DFT results

clean Mo(110), reaction BuCN → C5H8N* + H* (by C-H scission; BuCN = pentanenitrile), 1.12 nm² of surface per supercell / r2SCAN+rVV10 / QTAIM charge of the reacting Mo atom at the transition state 0.27 e / QTAIM charge of the reacting C atom at the transition state -0.21 e / QTAIM charge of the reacting H atom at the transition state -0.23 e
bare W(110), reaction Mo(NtBu)2(NMe2)2 → Mo(NtBu)2(NMe2)* + NMe2* (Mo(NtBu)2(NMe2)2 = bis(tert-butylimido)bis(dimethylamido)molybdenum), 1.48 nm² cell / r2SCAN+rVV10 (remark: the saddle may be that of another motion) / QTAIM charge of the reacting Mo atom at the transition state 1.30 e / QTAIM charge of the reacting N atom at the transition state -1.16 e
a-MoO3 surface (4.1 OH nm⁻²) representing the native oxide of molybdenum, reaction EtOH → OEt* + H* (by O-H scission; EtOH = ethanol), 1.46 nm² of surface per supercell / r2SCAN+rVV10 (remark: one patch of a glass that a learned potential made) / QTAIM charge of the reacting Mo atom at the transition state 2.76 e / QTAIM charge of the reacting H atom at the transition state 0.65 e
bare Pt(111), reaction Mo(MeCp)(CO)2(NO) → Mo(MeCp)(CO)(NO)* + CO* (Mo(MeCp)(CO)2(NO) = dicarbonyl(methylcyclopentadienyl)(nitrosyl)molybdenum), 1.07 nm² cell / r2SCAN+rVV10 (remark: its electronic state is in doubt) / QTAIM charge of the reacting Mo atom at the transition state 1.52 e / QTAIM charge of the reacting C atom at the transition state 1.01 e
β-Si3N4(0001) with 6.0 OH and 6.0 NH per nm², carrying the product of O-H* + MoOF4 → O-MoOF3* + HF, reaction MoOF3* + H2 → MoHF3(OH)*, 1.50 nm² of surface per supercell / r2SCAN+rVV10 (remark: the precursor's own reaction is doubtful; the slab has a lower form) / QTAIM charge of the reacting Mo atom at the transition state 2.89 e / QTAIM charge of the reacting O atom at the transition state -0.89 e
clean Cu(111), reaction MoOF4 → MoOF3* + F*, 0.88 nm² of surface per supercell / r2SCAN+rVV10 (remark: the saddle may be that of another motion) / QTAIM charge of the reacting Mo atom at the transition state 2.29 e / QTAIM charge of the reacting F atom at the transition state -0.70 e
α-cristobalite SiO2(101) with 4.9 Q3 silanols (single Si-OH) per nm², reaction O-Mo(NMe2)3* → O-MoH(NMe2)2* + MeN=CH2 (β-hydride elimination; following O-H* + Mo(NMe2)4 → O-Mo(NMe2)3* + HNMe2; the grafted Mo is bonded to one O of the surface), slab model with a 1.63 nm² lateral cell / r2SCAN+rVV10 / q_B(reacting Mo, TS) 1.97 e / q_B(reacting N, TS) -1.21 e / q_B(reacting C, TS) 0.33 e / q_B(reacting H, TS) -0.10 e
amorphous Ta2O5 (4.7 OH/nm²) after the reaction Mo(CO)6 → Mo(CO)5* + CO, reaction Mo(CO)5* + H2 → Mo(CO)4(H2)* + CO, 1.27 nm² of surface per supercell / r2SCAN+rVV10 (remark: one patch of a glass that a learned potential made; the reference surface relaxed to a lower form; the saddle may be that of another motion; the slab has a lower form) / QTAIM charge of the reacting Mo atom at the transition state 1.53 e / QTAIM charge of the reacting C atom at the transition state 1.21 e